Calculated properties

When gaseous CH3CH(CH3)CH2CH(CH3)CH3 (10 Pa partial pressure, N2 buffer gas at 100 Pa) is calculated with unimolecular rate theory on ωB97M(2)//PBE0-D3(BJ) (remark: the same calculation in ωB97M-V missed its lab check on main-group rates), the log₁₀ k_uni,tot (s⁻¹), upper bound for one-step decomposition at T = 100 °C is -30.4, the log₁₀ k_uni,tot (s⁻¹), upper bound for one-step decomposition at T = 200 °C is -19.5, the log₁₀ k_uni,tot (s⁻¹), upper bound for one-step decomposition at T = 300 °C is -12.3, the log₁₀ k_uni,tot (s⁻¹), upper bound for one-step decomposition at T = 400 °C is -7.3 and the lower bound on the temperature at which the total one-step unimolecular decomposition rate reaches 0.01 s⁻¹ is 555 °C.

When gaseous MoOF2 (10 Pa partial pressure, N2 buffer gas at 100 Pa) is calculated with unimolecular rate theory on ωB97M(2)//PBE0-D3(BJ) (remark: the same calculation in ωB97M-V missed its lab check on main-group rates), the log₁₀ k_uni,tot (s⁻¹), upper bound for one-step decomposition at T = 100 °C is -60.3, the log₁₀ k_uni,tot (s⁻¹), upper bound for one-step decomposition at T = 200 °C is -44.8, the log₁₀ k_uni,tot (s⁻¹), upper bound for one-step decomposition at T = 300 °C is -34.8 and the log₁₀ k_uni,tot (s⁻¹), upper bound for one-step decomposition at T = 400 °C is -27.8.